With DFT-HSE06, we obtain for TaHf<sub>4</sub>VC<sub>3</sub> (space group P3m1) a net magnetic moment μ of 0.16 Bohr magnetons per atom.

Calculations on Pb4CdS5 (space group R-3m) with DFT-r2SCAN yield a lowest optical phonon frequency at Γ (imaginary shown as negative) of 31.99 cm^-1.

With DFT-PBEsol, we obtain for W<sub>3</sub>Si<sub>4</sub> (space group I4/mmm) a mean density of states in a window of roughly ±0.2 eV centred on E<sub>F</sub> of 0.166 states/eV per atom, a G<sub>VRH</sub> of 189.4 GPa, an E<sub>Hill</sub> of 452.0 GPa, a second-order elastic constant C<sub>11</sub> of 412.1 GPa, a second-order elastic constant C<sub>12</sub> of 163.8 GPa and a second-order elastic constant C<sub>13</sub> of 140.6 GPa.

Calculations on Sc<sub>2</sub>HfN<sub>2</sub> (space group R-3m) with DFT-PBEsol yield a mean density of states in a window of roughly ±0.2 eV centred on E<sub>F</sub> of 0.467 states/eV per atom, a G<sub>VRH</sub> of 54.45 GPa, an E<sub>Hill</sub> of 145.2 GPa, a second-order elastic constant C<sub>11</sub> of 339.3 GPa, a second-order elastic constant C<sub>12</sub> of 77.26 GPa and a second-order elastic constant C<sub>13</sub> of 54.94 GPa.

With HSEsol, we obtain for AuCu<sub>2</sub>SbS<sub>4</sub> (space group I-42m) (-2% uniaxial strain along [001]) (remark: doubtful) a calculated bandgap of 0.46 eV.

With DFT-PBEsol, we obtain for AgIn<sub>2</sub>PSe<sub>2</sub> (space group I-4m2) (+1% biaxial strain in the (001) plane, other dimensions held) (remark: without LO-TO splitting) a highest Γ-point phonon frequency of 299 cm^-1.

With vdW-DF3-opt1, we obtain for PtNiRu<sub>2</sub> (space group P4/mmm) a mean density of states in a window of roughly ±0.4 eV centred on E<sub>F</sub> of 1.529 states/eV per atom.

With DFT-PBEsol, we obtain for Cd2SnZn2Te5 (space group Imm2) (remark: doubtful) a mean high-frequency relative permittivity of 10.13 and a directionally averaged long-wavelength refractive index of 3.183.